First-principles data

Within EV93, ScHOSe (P2₁/m) is found to have a calculated band gap of 1.62 eV.
SrNiP₆ (C2/m) was studied in HSE, where its calculated band gap equals 0.48 eV.
Co4CuAl5 (R-3m) was studied in r²SCAN, where its calculated band gap equals 0.00 eV.
Cu₂CdSiSe₂Te₂ (C2) (under uniaxial strain of -3% in the [001] direction) was studied in HSE, where its calculated band gap equals 1.40 eV.
Within sX-LDA, Zn2InSb2 (P-3m1) is found to have a calculated band gap of 0.00 eV.
Within HISS, AlCrRh4Ga2 (P4/mmm) is found to have a calculated band gap of 0.00 eV.
Within LDA, SrGe₂P₂ (R3̄m) (under uniaxial strain of -0.75% in the [0001] direction) is found to have a calculated band gap of 0.00 eV.
Au₂AlInO₄ (R3̄m) was studied in N12, where its calculated band gap equals 0.19 eV.
Tl2Te5 (C2/m) was studied in OFR2, where its calculated band gap equals 0.00 eV.
Within HSE, PdAu₅Zn₄ (Cmmm) is found to have a calculated band gap of 0.00 eV.
Zn2InBi2 (I4/mmm) was studied in HSEsol+SOC, where its calculated band gap equals 0.00 eV.
Within HSE, Li₂MgBr₄ (Cmmm) (under uniaxial strain of +0.8% in the [010] direction) is found to have a calculated band gap of 5.84 eV.
When WTe2 (1T', 6-layer polytype) is measured, the band gap is 0.06 eV (quantum spin Hall monolayer on bilayer graphene/6H-SiC, scanning tunneling spectroscopy). Within HSE, 2H-WTe₂ (external pressure of 3 GPa) is found to have a calculated band gap of 1.03 eV.
SrTlO₆I (P312) (-3% strain along [11̄00], no Poisson relaxation) was studied in HSE, where its calculated band gap equals 3.58 eV.
Al₂Ga₂N₃As (P3m1) was studied in HSE, where its calculated band gap equals 0.00 eV.
CAuClSe (Cmcm) (-1.5% biaxial strain in the (010) plane, other dimensions held) was studied in HSE06+D3, where its calculated band gap equals 2.92 eV.
In₆AlAs₆P (R3m) ((0001) plane strained biaxially by -3%) was studied in HSE, where its calculated band gap equals 0.78 eV.
Within LDA, Na₂CrO₄ (R3̄) ((0001) plane strained biaxially by -0.5%) is found to have a calculated band gap of 2.89 eV.
Zr₆Cr (R3̄) was studied in GAM, where its calculated band gap equals 0.00 eV.
Within HSE06@PBE, ordered GeSe₀.₅Te₀.₅ (P2₁/m) is found to have a calculated band gap of 0.49 eV.
TiVN₂ (R3̄m) was studied in TM, where its calculated band gap equals 0.00 eV.
CsLiHg4Bi2 (P3m1) (on the lattice of CsNa4LiBi2) was studied in optPBE-vdW, where its calculated band gap equals 0.00 eV.
Within GGA-PBEsol, Co₂NiCu₃Sn₂ (Pm) (under uniaxial strain of +0.5% in the [001] direction) is found to have a calculated band gap of 0.00 eV.
UCuP₂ (I4/mmm) was studied in HISS, where its calculated band gap equals 0.00 eV.